Relaxed structures from a DFT study of the solute Co on the (100) surface of Cu (Fm-3m); unreconstructed, with the step along [011], on the vicinal (9 -1 1) surface with terraces 11.4 Å wide, one Co per 7.6 Å of step

They can include metastable forms, forms that only their symmetry keeps from distorting, and reference structures, such as a clean host or a free molecule. Many lattices were held, and may come from another functional.

A slab (1 Co and 80 Cu atoms, net moment 1.4 μB), relaxed in PBEsol with the first 39 atoms held:
81
Lattice="7.5721 0 0 3.786 11.4974 0 0 0 24.2" pbc="T T F"
Cu 1.262 2.078 5.507
Cu 3.786 2.078 5.507
Cu 6.31 2.078 5.507
Cu 3.786 4.571 5.898
Cu 6.31 4.571 5.898
Cu 8.834 4.571 5.898
Cu 3.786 7.065 6.29
Cu 6.31 7.065 6.29
Cu 8.834 7.065 6.29
Cu 3.786 9.558 6.682
Cu 6.31 9.558 6.682
Cu 8.834 9.558 6.682
Cu 2.524 0.554 7.074
Cu 5.048 0.554 7.074
Cu 7.572 0.554 7.074
Cu 2.524 3.048 7.466
Cu 5.048 3.048 7.466
Cu 7.572 3.048 7.466
Cu 2.524 5.541 7.857
Cu 5.048 5.541 7.857
Cu 7.572 5.541 7.857
Cu 5.048 8.034 8.249
Cu 7.572 8.034 8.249
Cu 10.096 8.034 8.249
Cu 5.048 10.528 8.641
Cu 7.572 10.528 8.641
Cu 10.096 10.528 8.641
Cu 1.262 1.524 9.033
Cu 3.786 1.524 9.033
Cu 6.31 1.524 9.033
Cu 3.786 4.017 9.425
Cu 6.31 4.017 9.425
Cu 8.834 4.017 9.425
Cu 3.786 6.511 9.816
Cu 6.31 6.511 9.816
Cu 8.834 6.511 9.816
Cu 3.786 9.004 10.208
Cu 6.31 9.004 10.208
Cu 8.834 9.004 10.208
Cu 0 0.001 10.609
Cu 5.048 0.001 10.609
Cu 6.31 11.495 10.609
Cu 2.524 2.478 11.001
Cu 5.05 2.481 11.002
Cu 7.57 2.481 11.002
Cu 2.524 4.977 11.379
Cu 5.051 4.979 11.381
Cu 7.569 4.979 11.381
Cu 2.524 7.483 11.773
Cu 5.05 7.483 11.776
Cu 7.57 7.483 11.776
Cu 5.048 9.981 12.185
Cu 7.572 9.981 12.185
Cu 10.096 9.98 12.181
Cu 1.262 0.948 12.597
Cu 3.786 0.948 12.597
Cu 6.31 0.947 12.599
Cu 1.259 3.452 12.95
Cu 3.789 3.452 12.95
Cu 6.31 3.451 12.968
Cu 3.788 5.949 13.325
Cu 6.31 5.943 13.341
Cu 8.832 5.949 13.325
Cu 3.785 8.445 13.724
Cu 6.31 8.444 13.726
Cu 8.835 8.445 13.724
Cu 3.785 10.97 14.201
Cu 6.31 10.979 14.203
Cu 8.835 10.97 14.201
Cu 2.524 1.976 14.502
Cu 5.044 1.956 14.5
Cu 7.576 1.956 14.5
Co 2.524 4.448 14.798
Cu 5.031 4.434 14.867
Cu 7.589 4.434 14.867
Cu 2.524 6.888 15.243
Cu 5.043 6.906 15.243
Cu 7.577 6.906 15.243
Cu 5.049 9.363 15.594
Cu 7.571 9.363 15.594
Cu 10.096 9.354 15.597

A slab (1 Co and 80 Cu atoms, net moment 1 μB), relaxed in PBEsol with the first 39 atoms held:
81
Lattice="7.5721 0 0 3.786 11.4974 0 0 0 24.2" pbc="T T F"
Cu 1.262 2.078 5.507
Cu 3.786 2.078 5.507
Cu 6.31 2.078 5.507
Cu 3.786 4.571 5.898
Cu 6.31 4.571 5.898
Cu 8.834 4.571 5.898
Cu 3.786 7.065 6.29
Cu 6.31 7.065 6.29
Cu 8.834 7.065 6.29
Cu 3.786 9.558 6.682
Cu 6.31 9.558 6.682
Cu 8.834 9.558 6.682
Cu 2.524 0.554 7.074
Cu 5.048 0.554 7.074
Cu 7.572 0.554 7.074
Cu 2.524 3.048 7.466
Cu 5.048 3.048 7.466
Cu 7.572 3.048 7.466
Cu 2.524 5.541 7.857
Cu 5.048 5.541 7.857
Cu 7.572 5.541 7.857
Cu 5.048 8.034 8.249
Cu 7.572 8.034 8.249
Cu 10.096 8.034 8.249
Cu 5.048 10.528 8.641
Cu 7.572 10.528 8.641
Cu 10.096 10.528 8.641
Cu 1.262 1.524 9.033
Cu 3.786 1.524 9.033
Cu 6.31 1.524 9.033
Cu 3.786 4.017 9.425
Cu 6.31 4.017 9.425
Cu 8.834 4.017 9.425
Cu 3.786 6.511 9.816
Cu 6.31 6.511 9.816
Cu 8.834 6.511 9.816
Cu 3.786 9.004 10.208
Cu 6.31 9.004 10.208
Cu 8.834 9.004 10.208
Cu 0.001 -0.001 10.606
Cu 2.523 -0.001 10.606
Cu 8.834 11.496 10.603
Cu 2.523 2.484 11.002
Cu 5.048 2.48 11.003
Cu 7.573 2.484 11.002
Cu 2.525 4.973 11.385
Cu 5.048 4.974 11.386
Cu 7.571 4.973 11.385
Cu 2.527 7.473 11.773
Cu 5.048 7.476 11.777
Cu 7.569 7.473 11.773
Cu 5.048 9.982 12.185
Cu 7.57 9.978 12.181
Cu 10.098 9.978 12.181
Cu 3.783 0.946 12.585
Cu 6.313 0.946 12.585
Cu 1.262 0.951 12.594
Cu 3.789 3.441 12.965
Cu 6.307 3.441 12.965
Cu 1.262 3.451 12.965
Cu 3.788 5.941 13.341
Cu 6.308 5.941 13.341
Cu 8.834 5.95 13.335
Cu 3.788 8.448 13.719
Cu 6.308 8.448 13.719
Cu 8.834 8.445 13.708
Co 8.834 10.936 14.116
Cu 3.772 10.991 14.192
Cu 6.324 10.991 14.192
Cu 5.048 1.896 14.496
Cu 2.526 1.961 14.504
Cu 7.57 1.961 14.504
Cu 2.522 4.444 14.862
Cu 5.048 4.412 14.861
Cu 7.574 4.444 14.862
Cu 2.524 6.928 15.238
Cu 5.048 6.912 15.243
Cu 7.572 6.928 15.238
Cu 5.048 9.381 15.578
Cu 7.583 9.409 15.566
Cu 10.085 9.409 15.566

A slab (1 Co and 80 Cu atoms, net moment 1.4 μB), relaxed in PBEsol with the first 39 atoms held:
81
Lattice="7.5721 0 0 3.786 11.4974 0 0 0 24.2" pbc="T T F"
Cu 1.262 2.078 5.507
Cu 3.786 2.078 5.507
Cu 6.31 2.078 5.507
Cu 3.786 4.571 5.898
Cu 6.31 4.571 5.898
Cu 8.834 4.571 5.898
Cu 3.786 7.065 6.29
Cu 6.31 7.065 6.29
Cu 8.834 7.065 6.29
Cu 3.786 9.558 6.682
Cu 6.31 9.558 6.682
Cu 8.834 9.558 6.682
Cu 2.524 0.554 7.074
Cu 5.048 0.554 7.074
Cu 7.572 0.554 7.074
Cu 2.524 3.048 7.466
Cu 5.048 3.048 7.466
Cu 7.572 3.048 7.466
Cu 2.524 5.541 7.857
Cu 5.048 5.541 7.857
Cu 7.572 5.541 7.857
Cu 5.048 8.034 8.249
Cu 7.572 8.034 8.249
Cu 10.096 8.034 8.249
Cu 5.048 10.528 8.641
Cu 7.572 10.528 8.641
Cu 10.096 10.528 8.641
Cu 1.262 1.524 9.033
Cu 3.786 1.524 9.033
Cu 6.31 1.524 9.033
Cu 3.786 4.017 9.425
Cu 6.31 4.017 9.425
Cu 8.834 4.017 9.425
Cu 3.786 6.511 9.816
Cu 6.31 6.511 9.816
Cu 8.834 6.511 9.816
Cu 3.786 9.004 10.208
Cu 6.31 9.004 10.208
Cu 8.834 9.004 10.208
Cu 0 0 10.609
Cu 2.524 0 10.607
Cu 5.048 0 10.609
Cu 2.524 2.484 11.001
Cu 5.048 2.481 11.005
Cu 7.572 2.481 11.005
Cu 2.524 4.975 11.382
Cu 5.049 4.976 11.383
Cu 7.571 4.976 11.383
Cu 2.524 7.476 11.77
Cu 5.05 7.48 11.773
Cu 7.57 7.48 11.773
Cu 5.05 9.983 12.182
Cu 7.57 9.983 12.182
Cu 10.096 9.982 12.184
Cu 1.264 0.949 12.594
Cu 3.784 0.949 12.594
Cu 6.31 0.947 12.595
Cu 1.262 3.452 12.963
Cu 3.786 3.452 12.963
Cu 6.31 3.451 12.96
Cu 3.787 5.945 13.333
Cu 6.31 5.949 13.338
Cu 8.833 5.945 13.333
Cu 3.79 8.445 13.706
Cu 6.31 8.449 13.725
Cu 8.83 8.445 13.706
Cu 3.785 10.973 14.204
Cu 6.31 10.973 14.209
Cu 8.836 10.973 14.204
Cu 2.524 1.956 14.5
Cu 5.047 1.955 14.499
Cu 7.573 1.955 14.499
Cu 2.524 4.442 14.862
Cu 5.051 4.438 14.862
Cu 7.57 4.438 14.862
Cu 2.524 6.932 15.234
Cu 5.044 6.914 15.244
Cu 7.576 6.914 15.244
Co 10.096 9.358 15.526
Cu 5.033 9.366 15.6
Cu 7.587 9.366 15.6

A slab (1 Co and 81 Cu atoms, net moment 1.7 μB), relaxed in PBEsol with the first 39 atoms held:
82
Lattice="7.5721 0 0 3.786 11.4974 0 0 0 24.2" pbc="T T F"
Cu 1.262 2.078 5.507
Cu 3.786 2.078 5.507
Cu 6.31 2.078 5.507
Cu 3.786 4.571 5.898
Cu 6.31 4.571 5.898
Cu 8.834 4.571 5.898
Cu 3.786 7.065 6.29
Cu 6.31 7.065 6.29
Cu 8.834 7.065 6.29
Cu 3.786 9.558 6.682
Cu 6.31 9.558 6.682
Cu 8.834 9.558 6.682
Cu 2.524 0.554 7.074
Cu 5.048 0.554 7.074
Cu 7.572 0.554 7.074
Cu 2.524 3.048 7.466
Cu 5.048 3.048 7.466
Cu 7.572 3.048 7.466
Cu 2.524 5.541 7.857
Cu 5.048 5.541 7.857
Cu 7.572 5.541 7.857
Cu 5.048 8.034 8.249
Cu 7.572 8.034 8.249
Cu 10.096 8.034 8.249
Cu 5.048 10.528 8.641
Cu 7.572 10.528 8.641
Cu 10.096 10.528 8.641
Cu 1.262 1.524 9.033
Cu 3.786 1.524 9.033
Cu 6.31 1.524 9.033
Cu 3.786 4.017 9.425
Cu 6.31 4.017 9.425
Cu 8.834 4.017 9.425
Cu 3.786 6.511 9.816
Cu 6.31 6.511 9.816
Cu 8.834 6.511 9.816
Cu 3.786 9.004 10.208
Cu 6.31 9.004 10.208
Cu 8.834 9.004 10.208
Cu 0.001 0.001 10.605
Cu 2.524 0.004 10.599
Cu 5.047 0.001 10.605
Cu 2.524 2.492 11.002
Cu 5.048 2.488 11.006
Cu 7.572 2.488 11.006
Cu 2.524 4.979 11.387
Cu 5.049 4.978 11.389
Cu 7.571 4.978 11.389
Cu 2.524 7.473 11.772
Cu 5.052 7.479 11.777
Cu 7.568 7.479 11.777
Cu 5.053 9.979 12.171
Cu 7.567 9.979 12.171
Cu 10.096 9.972 12.172
Cu 1.268 0.962 12.579
Cu 3.78 0.962 12.579
Cu 6.31 0.956 12.576
Cu 1.26 3.45 12.972
Cu 3.789 3.45 12.972
Cu 6.31 3.444 12.973
Cu 3.786 5.947 13.344
Cu 8.834 5.947 13.344
Cu 6.31 5.952 13.343
Cu 3.787 8.441 13.72
Cu 8.834 8.441 13.72
Cu 6.31 8.462 13.739
Cu 3.834 10.952 14.138
Cu 8.786 10.952 14.138
Cu 6.31 10.974 14.186
Cu 5.039 1.946 14.544
Cu 7.581 1.946 14.544
Cu 2.524 1.955 14.504
Cu 2.524 4.437 14.867
Cu 5.047 4.438 14.867
Cu 7.573 4.438 14.867
Cu 2.524 6.932 15.246
Cu 5.049 6.924 15.247
Cu 7.571 6.924 15.247
Cu 5.038 9.389 15.614
Cu 7.582 9.389 15.614
Cu 10.096 9.418 15.602
Co 6.31 0.359 15.862

A slab (1 Co and 81 Cu atoms, net moment 1.6 μB), relaxed in PBEsol with the first 39 atoms held:
82
Lattice="7.5721 0 0 3.786 11.4974 0 0 0 24.2" pbc="T T F"
Cu 1.262 2.078 5.507
Cu 3.786 2.078 5.507
Cu 6.31 2.078 5.507
Cu 3.786 4.571 5.898
Cu 6.31 4.571 5.898
Cu 8.834 4.571 5.898
Cu 3.786 7.065 6.29
Cu 6.31 7.065 6.29
Cu 8.834 7.065 6.29
Cu 3.786 9.558 6.682
Cu 6.31 9.558 6.682
Cu 8.834 9.558 6.682
Cu 2.524 0.554 7.074
Cu 5.048 0.554 7.074
Cu 7.572 0.554 7.074
Cu 2.524 3.048 7.466
Cu 5.048 3.048 7.466
Cu 7.572 3.048 7.466
Cu 2.524 5.541 7.857
Cu 5.048 5.541 7.857
Cu 7.572 5.541 7.857
Cu 5.048 8.034 8.249
Cu 7.572 8.034 8.249
Cu 10.096 8.034 8.249
Cu 5.048 10.528 8.641
Cu 7.572 10.528 8.641
Cu 10.096 10.528 8.641
Cu 1.262 1.524 9.033
Cu 3.786 1.524 9.033
Cu 6.31 1.524 9.033
Cu 3.786 4.017 9.425
Cu 6.31 4.017 9.425
Cu 8.834 4.017 9.425
Cu 3.786 6.511 9.816
Cu 6.31 6.511 9.816
Cu 8.834 6.511 9.816
Cu 3.786 9.004 10.208
Cu 6.31 9.004 10.208
Cu 8.834 9.004 10.208
Cu 3.787 11.495 10.601
Cu 6.309 11.495 10.601
Cu 8.834 11.494 10.601
Cu 2.521 2.481 11.006
Cu 5.048 2.482 10.994
Cu 7.575 2.481 11.006
Cu 2.522 4.977 11.386
Cu 5.048 4.98 11.374
Cu 7.574 4.977 11.386
Cu 2.523 7.484 11.772
Cu 5.048 7.482 11.77
Cu 7.573 7.484 11.772
Cu 5.048 9.977 12.178
Cu 7.572 9.981 12.179
Cu 10.096 9.981 12.179
Cu 1.262 0.944 12.583
Cu 3.788 0.945 12.58
Cu 6.308 0.945 12.58
Cu 3.785 3.453 12.946
Cu 6.311 3.453 12.946
Cu 1.262 3.45 12.975
Cu 3.785 5.95 13.324
Cu 6.311 5.95 13.324
Cu 8.834 5.952 13.331
Cu 3.788 8.446 13.72
Cu 6.308 8.446 13.72
Cu 8.834 8.457 13.719
Cu 3.786 10.959 14.193
Cu 6.31 10.959 14.193
Cu 8.834 10.981 14.198
Cu 2.563 1.912 14.503
Cu 7.533 1.912 14.503
Cu 5.048 1.956 14.486
Cu 5.048 4.435 14.845
Cu 2.561 4.467 14.89
Cu 7.536 4.467 14.89
Cu 2.527 6.924 15.238
Cu 5.048 6.893 15.236
Cu 7.569 6.924 15.238
Cu 5.048 9.349 15.598
Cu 7.575 9.37 15.596
Cu 10.093 9.37 15.596
Co 1.262 2.966 16.128
